Simulation summary

DFT-r2SCAN run on Ga4SiO8 (C2/m, no. 12) finished: vibrational free energy (50 K) = 80 meV/atom, vibrational free energy (100 K) = 79 meV/atom, vibrational free energy (200 K) = 72 meV/atom, vibrational free energy (298 K) = 60 meV/atom, vibrational free energy (600 K) = -13 meV/atom, vibrational free energy (1000 K) = -162 meV/atom
r²SCAN+rVV10 run on sanguite (potassium trichloridocuprate(II)) (P21/c, no. 14) finished: vibrational free energy (50 K) = 27 meV/atom, vibrational free energy (100 K) = 22 meV/atom, vibrational free energy (200 K) = -1 meV/atom, vibrational free energy (298 K) = -35 meV/atom, vibrational free energy (600 K) = -182 meV/atom, vibrational free energy (1000 K) = -436 meV/atom
DFT-r2SCAN run on CsBe4(BO3)3 (Pnma) finished: vibrational free energy (50 K) = 115 meV/atom, vibrational free energy (100 K) = 114 meV/atom, vibrational free energy (200 K) = 109 meV/atom, vibrational free energy (298 K) = 99 meV/atom, vibrational free energy (600 K) = 41 meV/atom, vibrational free energy (1000 K) = -84 meV/atom
DFT-r2SCAN run on barium yttrium oxide (Cmcm, no. 63) finished: vibrational free energy (50 K) = 51 meV/atom, vibrational free energy (100 K) = 49 meV/atom, vibrational free energy (200 K) = 37 meV/atom, vibrational free energy (298 K) = 16 meV/atom, vibrational free energy (600 K) = -86 meV/atom, vibrational free energy (1000 K) = -278 meV/atom
r²SCAN+U run on Fe8MnZn3O16 (P-4m2, no. 115) finished: vibrational free energy (50 K) = 65 meV/atom, vibrational free energy (100 K) = 64 meV/atom, vibrational free energy (200 K) = 56 meV/atom, vibrational free energy (298 K) = 41 meV/atom, vibrational free energy (600 K) = -42 meV/atom, vibrational free energy (1000 K) = -207 meV/atom
DFT-r2SCAN run on Ba2YInO5 (Cmc21) finished: vibrational free energy (50 K) = 47 meV/atom, vibrational free energy (100 K) = 44 meV/atom, vibrational free energy (200 K) = 30 meV/atom, vibrational free energy (298 K) = 7 meV/atom, vibrational free energy (600 K) = -104 meV/atom, vibrational free energy (1000 K) = -309 meV/atom
DFT-r2SCAN run on Cu2K3O4 (Cmcm, no. 63) finished: vibrational free energy (50 K) = 50 meV/atom, vibrational free energy (100 K) = 48 meV/atom, vibrational free energy (200 K) = 34 meV/atom, vibrational free energy (298 K) = 11 meV/atom, vibrational free energy (600 K) = -97 meV/atom, vibrational free energy (1000 K) = -299 meV/atom
DFT-r2SCAN run on aluminium selenate (R-3, no. 148) finished: vibrational free energy (50 K) = 84 meV/atom, vibrational free energy (100 K) = 82 meV/atom, vibrational free energy (200 K) = 75 meV/atom, vibrational free energy (298 K) = 61 meV/atom, vibrational free energy (600 K) = -15 meV/atom, vibrational free energy (1000 K) = -169 meV/atom
DFT-r2SCAN run on mercury pyroantimonate (Fd-3m, no. 227) finished: vibrational free energy (50 K) = 62 meV/atom, vibrational free energy (100 K) = 60 meV/atom, vibrational free energy (200 K) = 48 meV/atom, vibrational free energy (298 K) = 29 meV/atom, vibrational free energy (600 K) = -67 meV/atom, vibrational free energy (1000 K) = -250 meV/atom
r²SCAN+U+rVV10 run on Rb2MnCl4 (I4/mmm) finished: vibrational free energy (50 K) = 21 meV/atom, vibrational free energy (100 K) = 15 meV/atom, vibrational free energy (200 K) = -12 meV/atom, vibrational free energy (298 K) = -51 meV/atom, vibrational free energy (600 K) = -213 meV/atom, vibrational free energy (1000 K) = -488 meV/atom
DFT-r2SCAN run on chalcopyrite copper aluminum selenide finished: vibrational free energy (50 K) = 34 meV/atom, vibrational free energy (100 K) = 30 meV/atom, vibrational free energy (200 K) = 11 meV/atom, vibrational free energy (298 K) = -19 meV/atom, vibrational free energy (600 K) = -152 meV/atom, vibrational free energy (1000 K) = -387 meV/atom
DFT-r2SCAN run on CsSbO5H4 (P-1, no. 2) finished: vibrational free energy (50 K) = 152 meV/atom, vibrational free energy (100 K) = 150 meV/atom, vibrational free energy (200 K) = 140 meV/atom, vibrational free energy (298 K) = 125 meV/atom, vibrational free energy (600 K) = 49 meV/atom, vibrational free energy (1000 K) = -97 meV/atom